DFT results

bimolecular gas-phase abstraction step H + MoO₂Br₂ → MoO₂Br + HBr
functional: r²SCAN-D4//ωB97X-D3(BJ)
remark: the same calculation in ωB97M-V missed its lab check on activation energies; a far lower saddle may exist
activation enthalpy at 298 K (from separated reactants, doublet path): 9.0 kJ/mol

gas-phase reaction SnCl3(OiPr) → SnHCl3 + Me2CO
functional: ωB97M(2)//PBE0-D3(BJ)
remark: not checked against measurements
activation enthalpy at 298 K (one step): 190.2 kJ/mol

gas-phase reaction SbH2(NEtMe) → SbH + HNEtMe
functional: CCSD(T)//PBE0-D3(BJ)
remark: not checked against measurements; the products need a change of spin
activation enthalpy at 298 K (one step): 159.3 kJ/mol

gas-phase reaction RhF3 + SiH4 → RhHF2 + SiH3F
functional: ωB97M(2)//ωB97M-V
remark: not checked against measurements; the reactants first form a complex; oxidative addition wasn't searched
activation enthalpy at 298 K (one step, from separated reactants): -53.6 kJ/mol

gas-phase reaction AsH2(NiPr2) → AsH + HNiPr2
functional: PBE0-D3(BJ)
remark: not checked against measurements; the products need a change of spin
activation enthalpy at 298 K (one step): 163.3 kJ/mol
activation entropy at 298 K and 1 bar (one step): -2 J/(mol K)

gas-phase reaction B(iBu)3 → BH(iBu)2 + Me2C=CH2
functional: r²SCAN-D4//ωB97M-V
remark: the same calculation in ωB97M-V missed its lab check; the saddle lies below the separated products
activation enthalpy at 298 K (one step): 106.7 kJ/mol

gas-phase reaction SnH3(OtBu) → SnH3(OH) + Me2C=CH2
functional: ωB97M-V//PBE0-D3(BJ)
remark: not checked against measurements
activation enthalpy at 298 K (one step): 244.9 kJ/mol
Gibbs energy of activation at 298 K and 1 bar (one step): 240 kJ/mol
Gibbs energy of activation at 500 K and 1 bar (one step): 237 kJ/mol
Gibbs energy of activation at 700 K and 1 bar (one step): 234 kJ/mol

the gas-phase ligand exchange SiH3N(CH3)2 + BCl3 → SiH2ClN(CH3)2 + BHCl2
functional: r²SCAN-D4//ωB97X-D3(BJ)
remark: not checked against measurements
activation enthalpy at 298 K (from separated reactants, singlet path): 34.7 kJ/mol

gas-phase reaction Rh(hfac)(C2H4)2 + H2 → RhH(C2H4)2 + Hhfac, hfac: hexafluoroacetylacetonato
functional: ωB97M-V//PBE0-D3(BJ)
remark: not checked against measurements; the saddle lies below the separated products; oxidative addition wasn't searched
activation enthalpy at 298 K (one step, from separated reactants): 115.0 kJ/mol
Gibbs energy of activation at 298 K and 1 bar (one step, from separated reactants): 144 kJ/mol
Gibbs energy of activation at 500 K and 1 bar (one step, from separated reactants): 166 kJ/mol
Gibbs energy of activation at 700 K and 1 bar (one step, from separated reactants): 188 kJ/mol

the gas-phase reaction BH2(nPr) → BH + C3H8
functional: r²SCAN-D4//PBE0-D3(BJ)
remark: not checked against measurements; the saddle lies below the separated products
activation enthalpy at 298 K (one step): 371.9 kJ/mol

gas-phase reaction SeHEt → SeH2 + C2H4
functional: PBE0-D3(BJ)
remark: not checked against measurements
activation enthalpy at 298 K (one step): 248.2 kJ/mol
activation entropy at 298 K and 1 bar (one step): -6 J/(mol K)

abstraction HfI₄(g) + SiH₃(g) → HfI₃(g) + SiH₃I(g)
functional: ωB97M-V//ωB97X-D3(BJ)
remark: this method missed its lab check on activation energies; a lower saddle may exist; strong spin-orbit coupling is left out
activation enthalpy at 298 K (from separated reactants, doublet path): 31.7 kJ/mol

gas-phase ligand exchange between MoO₂F₂ and SiH₂Cl₂ to form MoO₂ClF and SiH₂ClF
functional: PBE0-D3(BJ)//ωB97X-D3(BJ)
remark: not checked against measurements
activation enthalpy at 298 K (from separated reactants, singlet path): 47.2 kJ/mol

the gas-phase reaction Mg(OEt)2 + H2O → Mg(OH)(OEt) + EtOH
functional: ωB97M-V//PBE0-D3(BJ)
remark: not checked against measurements; the saddle lies below the separated products; the reactants first form a complex; the barrier from the reactants' complex may be much higher
activation enthalpy at 298 K (one step, from separated reactants): -79.3 kJ/mol
Gibbs energy of activation at 298 K and 1 bar (one step, from separated reactants): -35 kJ/mol
Gibbs energy of activation at 500 K and 1 bar (one step, from separated reactants): -5 kJ/mol
Gibbs energy of activation at 700 K and 1 bar (one step, from separated reactants): 25 kJ/mol

gas-phase reaction SiI3OC(CH3)(CHC(CH3)(O)) → CH3C(O)CHCCH2 + SiI3OH
functional: rev-vdW-DF2//PBE0-D3(BJ)
remark: the same calculation in ωB97M-V missed its lab check on main-group barriers
activation enthalpy at 298 K (one step): 274.6 kJ/mol

gas-phase reaction BMe2(OiPr) → BHMe2 + Me2CO
functional: ωB97M(2)//PBE0-D3(BJ)
remark: not checked against measurements
activation enthalpy at 298 K (one step): 205.9 kJ/mol

gas-phase reaction Y(iPr-fmd)3 + H2O → Y(OH)(iPr-fmd)2 + HiPr-fmd, iPr-fmd: N,N'-diisopropylformamidinato
functional: PBE0-D3(BJ)//ωB97M-V
remark: not checked against measurements; the saddle lies below the separated products; the reactants first form a complex; the barrier from the reactants' complex may be much higher
activation enthalpy at 298 K (one step, from separated reactants): -43.8 kJ/mol

the gas-phase reaction SiHCl3 + HF → SiFCl3 + H2
functional: CCSD(T)//PBE0-D3(BJ)
remark: not checked against measurements; the barrier from the reactants' complex may be much higher
activation enthalpy at 298 K (one step, from separated reactants): 150.9 kJ/mol

gas-phase reaction SiMe3(OMe) → SiHMe3 + HCHO
functional: ωB97M(2)//PBE0-D3(BJ)
remark: not checked against measurements
activation enthalpy at 298 K (one step): 315.6 kJ/mol

gas-phase protolysis Si(CH3)3(N(CH3)2) + HCOOH → Si(CH3)2(N(CH3)2)(OCHO) + CH4
functional: PBE0-D3(BJ)//ωB97X-D3(BJ)
remark: the same calculation in ωB97M-V missed its lab check on activation energies
activation enthalpy at 298 K (from separated reactants, singlet path): 142.4 kJ/mol

gas-phase reaction CH3CH(CH3)NC(CH3)NC(CH3)CH3 → CH3C(CH3)NC(CH3)NH + CH3CHCH2
functional: ωB97M(2)//PBE0-D3(BJ)
remark: the same calculation in ωB97M-V missed its lab check on main-group barriers
activation enthalpy at 298 K (one step): 280.7 kJ/mol

reaction WO₂Cl₂(g) + SiH₄(g) → WO₂(SiH₃)Cl(g) + HCl(g)
functional: r²SCAN-D4//ωB97X-D3(BJ)
remark: not checked against measurements
activation enthalpy at 298 K (from separated reactants, singlet path): 155.8 kJ/mol

gas-phase reaction SnCl3(NEtMe) → SnHCl3 + MeN=CHMe
functional: ωB97M(2)//PBE0-D3(BJ)
remark: not checked against measurements
activation enthalpy at 298 K (one step): 224.5 kJ/mol

reaction of SnCl₄ with HI to form SnCl₃I and HCl in the gas phase
functional: ωB97M-V//ωB97X-D3(BJ)
remark: this method missed its lab check on activation energies
activation enthalpy at 298 K (from separated reactants, singlet path): 79.4 kJ/mol